Task: estimate the HSE06 on r2SCAN geometries result for an O atom (bonded to 3 Ga; 2.60 Å from the defect) (the higher in coupling of 2 such) at an O vacancy with one H 2.4 Å away (charge -1; as H on metal; the missing O was bonded to 2 Ga and 1 Zn; the metals nearest to the vacant site are Ga at 1.5 Å, Zn at 1.7 Å, Ga at 2.1 Å, Ga at 2.6 Å and Ga at 2.9 Å) in amorphous gallium zinc oxide with an atomic Ga:Zn ratio of 5:1 (remark: such values missed their lab check; a learned potential made the glass; metals trap two of the electrons).
Answer: nuclear quadrupole coupling constant C_Q of ¹⁷O 6.49 MHz

Task: estimate the r2SCAN on HSE06 geometries result for B on Si's site next to N on O's site in Si2N2O [Cmc21] (charge 0, spin 1, about C1 symmetry, nucleus: B with 4 N at 1.55 to 1.59 Å, part of the defect, 1.59 Å from the atom with the most spin) (remark: in a test radical the isotropic part was over 25% off the all-electron value).
Answer: a_iso(¹¹B) -18.3 MHz and A_dip(¹¹B) (A∥ = A_iso + 2A_dip) 2.02 MHz

Q: What does r2SCAN+rVV10//rev-vdW-DF2 give for HCHO* → HCO* + H* on Ru(0001) with 1.9 chd per nm² (1.59 nm² cell, chd: 1,3-cyclohexadiene) (remark: the same calculation in rev-vdW-DF2 missed its lab check on clean surfaces' barriers)?
A: The activation energy from the adsorbed reactant is 0.02 eV.

Task: estimate the PBE0-D3(BJ)/SMD//B3LYP-D4 result for HF-mediated Si–N bond cleavage in the SiF₃-NHSiF₃ cluster model of SiN_x in water (microsolvated by 3 extra waters, 1 mol/L etchant, associative route) (remark: this method missed its lab check; ωB97M-V's Si-N barriers are far below those from measured etch rates).
Answer: effective activation Gibbs energy at 25 °C (maximum rise above the lowest preceding minimum, reactants included) 37.0 kJ/mol and log10 k (Eyring, per bond, k in s⁻¹, 25 °C, 1 M etchant) 6.3

Task: estimate the rev-vdW-DF2 result for a single Ir adatom on bare monoclinic ZrO2(-111) (unreacted with the surface) (remark: the same calculation in r2SCAN+rVV10 missed its lab check; rests on an intact structure that is metastable against reacting with the surface).
Answer: E_bind vs. free atom (> 0 if bound) 3.27 eV

Task: estimate the r2SCAN ΔSCF on r2SCAN+rVV10 geometries result for a Ti atom (bonded to 4 O, and to O of the surface) of intact adsorbed Ti(OiPr)4 on bare MgO (100) substrate (areal coverage of 0.57 per square nanometer) (remark: its lab check passed, but had no case like this; its calibration, in a metal, may not carry over; less sure, as electrons probably drifted into a level that the hole pulls down; less sure for a transition metal in a compound).
Answer: E_B(Ti 2p3/2) (adsorbate-free surface E_vac = 0, calibrated to one experimental line) 461.80 eV

Q: What does DD-PBE0 on HSE06 geometries give for a native silicon interstitial (Siᵢ) in 3C-SiC (3C polytype, charge +2, spin 1, about C3v symmetry, nucleus: C with 4 Si at 1.82 to 1.90 Å, 3.66 Å from the atom with the most spin, mean of 9 alike) (remark: the ground state is unsure; the cell is far too small for this state)?
A: The isotropic ¹³C hyperfine coupling constant is 12.5 MHz, the b(¹³C) (where A∥ = a + 2b) is 0.05 MHz and the atomic spin population (Voronoi partitioning) is 0.007 electrons.

Task: estimate the PBEsol ΔSCF on r2SCAN geometries result for a carbon–lithium defect pair (C_O–Liᵢ) in quartz (SiO₂) [No. 154] (charge -1, atom: Li with 4 O at 1.76 to 2.19 Å, part of the defect) (remark: such values missed their lab check, which had only other elements).
Answer: ΔE_B(Li 1s) relative to Li_i (q = +1) -2.86 eV

Task: estimate the r2SCAN result for Pd migration by the vacancy mechanism in Re [P63/mmc] (on Re's site, paired with a vacancy of Re).
Answer: QTAIM charge of Pd in the ground-state configuration -0.52 e, m_Pd, lowest-energy state 0 μB, relaxation volume Ω_rel of the lowest-energy state -5.2 Å3 and shortest Pd–Re interatomic distance in the most stable configuration 2.72 Å

Task: estimate the r2SCAN result for a Zn atom (bonded to 4 O; 3.56 Å from the defect) at an O vacancy holding one H (charge +1; as H on metal; the missing O was bonded to 2 In and 2 Zn; nearest metals Zn at 1.9 Å, In at 2.2 Å, In at 2.4 Å, Zn at 2.7 Å and Zn at 3.6 Å) in amorphous indium zinc oxide with an atomic In:Zn ratio of 1:5 (remark: not checked against measurements; a learned potential made the glass; without the cell's charged background, about 0.2 eV higher per unit of positive charge; with the core hole its sign may differ).
Answer: initial-state ΔBE(Zn 1s) vs. the Zn mean in the defect-free film -0.05 eV and defect-induced initial-state shift in the Zn 1s binding energy of the same atom 0.11 eV

Task: estimate the r2SCAN with half a core hole result for an O atom (neighbours Zn at 2.00 Å (which has 4 O), In at 2.09 Å (5 O), In at 2.21 Å (6 O), Zn at 2.33 Å (5 O)) in amorphous indium zinc oxide with an atomic In:Zn ratio of 1:2 (melt-quench model no. 1, without defects, 1 eV smearing, energy calibration from the experimental ZnO peak position) (remark: not checked against measurements; a learned potential made the glass).
Answer: maximum cross-section σ_max of the 1st of 4 O K-edge absorption peaks 1.18 Mb, σ_peak (O K-edge, 2nd of 4 peaks) 0.84 Mb, maximum cross-section of the 3rd of 4 peaks in the O K-edge absorption spectrum 0.90 Mb and O K-edge absorption cross section at the 4th of 4 peaks 0.45 Mb

Q: What does r2SCAN give for Ag_Ni in a-Ni₅₀Zr₅₀ (site average) (remark: this method missed its lab check; a learned potential made the glass; only 1 site gave a value; sites were chosen for an easy hop of the host's atom)?
A: The vacancy-hop activation energy relative to Ni self-diffusion (migration barrier difference minus binding energy) is -0.22 eV.

Task: estimate the r2SCAN+rVV10//rev-vdW-DF2 result for the reaction Mo(PhMe)2* → Mo(cyclo[C(CH2)CHCHCHCHCH])(PhMe)* + H* on Mo(110) precovered with 9.1 NH per nm² (1.75 nm² cell) (remark: the same calculation in rev-vdW-DF2 missed its lab check on clean surfaces' barriers; the layer has a lower arrangement that the search missed; the barrier may be too high, as the path starts above the reactants' lowest state; the layer rearranges into a higher form than its reference, and a lower one may exist; any barrier to entering the layer is left out).
Answer: apparent activation energy relative to the gas-phase reactant -0.33 eV

Q: What does HSE06 give for palladium at an interstitial site (Pdᵢ) in alpha-CaF₂ (each chemical potential set to the energy per atom of the pure element) (remark: a lower state may be missing; a hybrid suits this metal reservoir poorly; not checked against measurements)?
A: The defect formation energy of the -2 charge state for E_F at the valence band edge is 20.31 eV.

Task: estimate the optB88-vdW//rev-vdW-DF2 result for the reaction CH2CO* → CH2C* + O* on Ir(100) (remark: the same calculation in rev-vdW-DF2 missed its lab check).
Answer: activation energy from the adsorbed reactant 0.80 eV and apparent activation energy relative to the gas-phase reactant -1.50 eV

Q: What does r2SCAN+rVV10 give for the hydroxylated (111) surface of bixbyite Y₂O₃ with 3.1 bridging OH groups per nm², following adsorption of 1.0 HCl per nm² (periodic surface cell, 1.94 nm² in area) (remark: a rebuilt layer, which a real surface needn't reach)?
A: The E_VBM − E_vac for the upper half of the slab is -5.48 eV and the lowest empty level of the top half of the slab, measured from vacuum is -1.21 eV.